Simulation summary

r²SCAN+rVV10 run on freestanding (110)-oriented rutile TiO₂ (P42/mnm) film 6 cation layers thick, 2×1 cell, bare, doped with 1 La for Ti and 1 F for O per 38 Å² cell, dopants in the middle layers (remark: not checked against measurements) finished: smallest La-to-F distance r_min = 2.92 Å, mean per-bond change in bond vector at large distances from the dopants = 0.05 Å